DFT results

Calculations on Ti₂MgO₄ (P4₁) with r²SCAN+U yield a shear modulus μ of 65 GPa and an E-modulus of 173 GPa.